Computed values

| crystal | symmetry | functional | calculated Eg^dir [eV] |
|---|---|---|---|
| C₆H₈Cl₂N₂Ni | P2/c, no. 13 | DFT-HSE06 | 3.741 |
| B2Al3N4P | I-4m2 | LAK | 1.925 |